Computed values

Formula & Space group & Case & Theory & CBM effective mass [mₑ] \\
\hline
WTiO$_5$ & Pmn2$_1$, orthorhombic & +1.6% equibiaxial strain in (001) & PBE & 0.99 \\
ordered PbS$_{0.2}$Te$_{0.8}$ & I4/mmm, tetragonal & +1% equibiaxial strain in (001) & PBEsol & 0.17 \\